First-principles data

Within r2SCANh, KHSe (R3m, No. 160) is found to have a theoretical smallest direct gap of 3.885 eV.
Ca$_3$PbS$_4$ (P4/mmm, No. 123) (at 8 GPa) was studied in DFT-PBEsol (remark: doubtful: two programs disagree under PBEsol), where its mean high-frequency relative permittivity equals 9.319 and its long-wavelength refractive index n$_∞$ averaged over polarisation directions equals 3.053.
hcp Al (P63/mmc) (+2.4% shear strain between [1-100] and [0001]) was studied in PET-OMAD-S (machine-learned potential) (remark: without LO-TO splitting), where its highest-frequency Γ mode without LO–TO splitting equals 308 cm^-1.
Within hybrid DFT (HSE06), GdGa$_3$O$_6$ (R3, No. 146) (-1.2% uniaxial strain along [0001]) (remark: without LO-TO splitting) is found to have a highest-frequency Γ mode without LO–TO splitting of 705 cm^-1.
Within PET-OMat-S (machine-learned potential), Sc4Hf2AlInC2 (I4/mmm) is found to have a bulk modulus K of 113 GPa.
HfScB$_4$ (P6/mmm, No. 191) (1 + 1 superlattice) was studied in HISS, where its DOS within ~0.4 eV of E$_F$ equals 0.172 states/eV per atom.
Within hybrid DFT (HSE06), SrYSi (P4/nmm) (on the lattice of SrYGa) is found to have a theoretical bandgap energy of 0.00 eV.
LiKSO$_4$ (I-4, No. 82) was studied in DFT (LDA) (remark: doubtful: it includes the strain energy of another functional's geometry), where its heat of formation equals -2.21 eV atom⁻¹.